Calculated properties

compound  space group  functional  mean atomic volume [Å^3/atom]
GeSnO2  Pma2  rev-vdW-DF2  16.7
Ta3NbAl4  I4/mmm  SevenNet-l3i5 (machine-learned potential)  16.8